Calculated properties

[r2SCAN] Zn2Ge2As3P (C2): bulk modulus K = 73 GPa
[r2SCAN+rVV10] Rb4AuS (R-3m): bulk modulus K = 14 GPa
[r2SCAN] Lu7Y8MnO16(O2)8 (P1): bulk modulus K = 146 GPa
[r2SCAN+rVV10] Ag2GaAlTe4 (I-4): bulk modulus K = 50 GPa